Simulation summary

Ac2BaPu3Te6 [C2/m]
functional: r2SCAN+rVV10
formation enthalpy: -1.7 eV atom⁻¹